Computed values

orthorhombic AlNZr2 (Pmmn, #59) by r2SCAN meta-GGA => shear elastic modulus 100 GPa, E 248 GPa
rhombohedral IrO6Sr3 (R-3c, #167) by r2SCAN meta-GGA => shear elastic modulus 47 GPa, E 121 GPa